Calculated properties

Q: What does PET-OMAD-S (machine-learned potential) give for substitutional Sn on the Ga site in MAX-phase GaTi2C (1 in 8)?
A: The substitution energy E_sub is -0.16 eV.

Q: What does LDA give for P substituting for O in IrO2 (Pa-3) (1 in 16) (remark: doubtful: it includes the strain energy of another functional's geometry)?
A: The substitution energy E_sub is 2.35 eV.

Q: What does LDA give for substitutional Bi on the Ti site in TiS (P6_3/mmc, hexagonal) (1 in 18) (remark: doubtful: it includes the strain energy of another functional's geometry)?
A: The substitution energy E_sub is 6.44 eV.

Q: What does HSE06 give for substitutional S on the O site (site 3 of 3) in SnLa3O3 (P-1, triclinic) (1 in 12)?
A: The substitution energy E_sub is 2.30 eV.

Task: estimate the TM result for substitutional Ag on the Ni site in Cu5Ni2Pt (Pbam, orthorhombic) (1 in 8) (remark: doubtful: it includes the strain energy of another functional's geometry).
Answer: substitution energy E_sub 0.39 eV

Task: estimate the MACE-MPA-0 (machine-learned potential) result for substitutional I on the S site (site 1 of 2) in ordered GeS0.25Se0.75 (Pm, monoclinic) (1 in 4) (remark: doubtful: it includes the strain energy of another functional's geometry).
Answer: substitution energy E_sub 0.59 eV

Task: estimate the r2SCAN result for Sb substituting for Nb (site 1 of 2) in Nb3S4 (P-3m1) (1 in 12) (remark: doubtful: it includes the strain energy of another functional's geometry).
Answer: substitution energy E_sub 4.68 eV

Task: estimate the PBEsol result for substitutional Fe on the Pt site (next to 3 Hf, 1 In and 8 Pt) in InPt4Hf (P2_1/m, monoclinic) (1 in 16).
Answer: substitution energy E_sub 1.17 eV